According to r2SCAN meta-GGA, an In atom (bonded to 5 O; 3.57 Å from the defect) at interstitial H (charge -1; as H on metal; nearest metals Ga at 1.8 Å, In at 1.9 Å, Zn at 3.0 Å, In at 3.4 Å and In at 3.4 Å) in non-crystalline In–Ga–Zn oxide with [In]:[Ga]:[Zn] = 3:1:1 (remark: such values missed their lab check, which had only other elements; a learned potential made the glass; usually not the lowest form at this charge) has a ¹¹⁵In C_Q of -218 MHz and an electric field gradient asymmetry parameter of 0.45.
According to rev-vdW-DF2, AlH(CH$_{3}$) adsorbed on the Cl-precovered (8.6 nm⁻²), Al/Sc-terminated Al$_{3}$Sc(111) surface (periodic surface cell of 1.16 square nanometres) (remark: an adsorbed state may be short-lived) has a nearest-neighbour Al_ads–Sc_surf distance of 3.32 angstrom, a nearest-neighbour H_ads–Al_surf distance of 1.84 angstrom, a nearest-neighbour H_ads–Sc_surf distance of 2.17 angstrom, a r(Al–C) within the adsorbate of 1.94 angstrom, a r(C–H) within the adsorbate of 1.10 angstrom and a r(Al–H) within the adsorbate of 1.78 angstrom.
At the r²SCAN+rVV10 level, the reaction Et* → CH2=CH2* + H* (ligand's decomposition on a metal; following C2H6 → Et* + H) on pristine Al(111) surface (1.10 nm² simulation cell) shows a zero-point correction to the activation barrier of -0.18 eV and a ΔZPE of reaction of -0.16 eV.
At the r2SCAN meta-GGA level, CdS (F-43m) shows a unit-cell edge length a of 5.875 angstrom. In the lab, it shows a = 5.832 Å (cubic, 300 K).
At the r2SCAN meta-GGA level, an O atom (bonded to 1 In and 2 Ga; 3.83 Å from the defect) at interstitial H (charge -1; as H on metal; nearest metals In at 1.8 Å, Ga at 2.9 Å, Ga at 3.0 Å, Ga at 3.2 Å and Ga at 3.3 Å) in a-In-Ga-O (cation ratio In:Ga = 1:1) (remark: such values missed their lab check; a learned potential made the glass; usually not the lowest form at this charge) shows a ¹⁷O NMR quadrupolar coupling parameter C_Q of 5.58 MHz and an electric field gradient asymmetry parameter of 0.21.
At the r²SCAN+rVV10 level, a top Ti atom (originally bonded to 5 O) carrying 3 CF3COO (the surface has 3 H on its O atoms) on bare anatase TiO$_{2}$ (101) slab (in-plane supercell area: 1.55 nm2) (remark: a state may be metastable) shows a Bader charge of the Ti atom of 2.35 e, a total ligand charge from Bader analysis of -2.13 e, a Δz of the Ti atom (positive outward) of 0.31 angstrom, a minimum Ti-surface bond length of 1.88 angstrom and a number of bonds still linking the Ti atom to the surface of 4.
At the HSE06 on r²SCAN geometries level, Zr interstitial in hydrogenated amorphous silicon nitride (a-SiN:H, 20 at.% H) (q = +1, midgap Fermi level, mean over the most stable site in each supercell) (remark: not checked against measurements; the glass is a bond-switching model; the guest binds to a flaw of the glass in some cells) shows a solution energy with a gas-phase Zr atom as reference of -5.69 eV.
At the rev-vdW-DF2 level, the band of the antisymmetric La-O stretch of O bonded to three La and Mo (mixed with the bend of OH bonded to three La; skeletal bend at Mo bonded to Cl and four O; one mode per cell) at the reacting site after the step O-H* + MoO2Cl2 → O-MoO2Cl* + HCl on hydroxyl-terminated hexagonal La$_{2}$O$_{3}$(0001) with a surface OH density of 10.0 nm⁻² (slab model with a cell area of 1.2 nm²) (remark: not checked against measurements; one of several forms of this termination; the product may have lower forms; less sure, as it couples to atoms that were held) shows an IR intensity per cell with the field normal to the surface of 0.0 km/mol.
At the r²SCAN+rVV10//rev-vdW-DF2 level, the reaction SiClCH3* → CH3* + SiCl* on Si/Ti-terminated C54-TiSi2(131) (axes a < b < c) (remark: the same calculation in rev-vdW-DF2 missed its lab check) shows an activation barrier relative to the adsorbed reactant of 1.48 eV.
At the PBE0-D3(BJ) on r²SCAN+rVV10 geometries level, the reaction Si-OH + HBr → Si-Br + H2O of one molecule with one Si-OH bond in amorphous SiO2 with one OH group to six Si (modelled as Si36O75H6) (at one 1.61 Å bond picked as typical, with the attacked Si bonded to 4 O, and the leaving O to 1 H and 1 Si at an angle of 125° to the bond) (remark: the same calculation in r2SCAN+rVV10 missed its lab check on reaction energies; the glass is a bond-switching model) shows a ΔE$_{rxn}$ (vs. free molecule + empty glass, by-product removed to the gas phase, negative = favourable) of 0.36 eV.
At the B3LYP-D4/C-PCM level, TS2 for NH$_{2}$O⁻-mediated Si–C bond cleavage of Si(OSiH$_{3}$)(OH)$_{2}$–CH$_{3}$ in water, a cluster model of a low-k organosilicate (3 further explicit waters, etchant at 1 mol/L, associative path; at this point: Si-C breaks and H transfer) shows a d(Si–C) for the bond to the leaving group of 2.592 angstrom and a magnitude of the imaginary frequency ν‡ of 784 cm-1.
According to r2SCAN meta-GGA, Fe$_{Ga}$ in CuAu-I ordered In$_{0.5}$Ga$_{0.5}$As (P-4m2) (overall spin moment 5 μB when the defect charge is 0, 4 μB when it is -1) (remark: one charge would lose its carrier to a band; such barriers missed their lab check, and real ones can be far lower) has a classical electron-capture energy barrier from the crossing of the configuration-coordinate curves, initial charge 0 of 0.10 eV, an E$_{b}$ (Marcus), electron capture, q = 0 of 0.10 eV, a classical barrier to hole trapping by the defect in charge state -1, from configuration-coordinate curves of 0.44 eV and a Marcus barrier for hole capture in charge state -1 of 0.40 eV.
According to r2SCAN meta-GGA, the (B$_{Si}$–B$_{Si}$) defect complex in zinc-blende silicon carbide (3C polytype, charge -1, Cs symmetry, local vibrational mode: the 3rd highest of 4, mostly of atoms other than the defect's B and B, in a phonon gap) (remark: its lab check passed, but had no case like this) has a harmonic vibrational wavenumber of 699 cm-1 and a harmonic vibrational wavenumber after ¹¹B → ¹⁰B substitution at both B sites of the defect of 701 cm-1.
At the PBEsol on HSE06 geometries level, Cr$_{Ti}$ in antiferrodistortive STO (charge +1, spin 1/2, about C1 symmetry, nucleus: Sr with 12 O at 2.65 to 2.95 Å, 3.31 Å from the atom with the most spin) (remark: some of the distortion may be the host's own) shows a ⁸⁷Sr QCC (eQV_zz/h) of 7.20 MHz and an integrated spin magnetization in the atom's Voronoi volume of 0.002 electrons.
At the optB88-vdW on rev-vdW-DF2 geometries level, an ordered monolayer of the thiol C10H5F17S (R-SH → RS* + ½ H2, R = 1H,1H,2H,2H-perfluorodecyl) on clean NiAl(110) surface (remark: this kind of calculation missed its lab check) shows a coverage Γ of lowest E per molecule (tested at 2.47, 2.89 and 3.46) of 2.89 molecules/nm².
According to DFT (PBEsol), the band of the Si-N stretch of NH2 bonded to Si (mixed with the motion of the slab's own bonds; 6 modes per cell) at the reacting site before the step N-MoF5* + NH3 → N-MoF4(NH2)* + HF (earlier: MoF6 binds at N-H and loses F as HF; one surface proton had also moved) on β-Si3N4(0001) with 6.0 NH2 and 6.0 NH per nm² (1.5 nm² cell) (remark: not checked against measurements; less sure, as it couples to atoms that were held; rough, from few k-points) has an I$_{IR}$ per cell (in-plane, x + y) of 710 km/mol.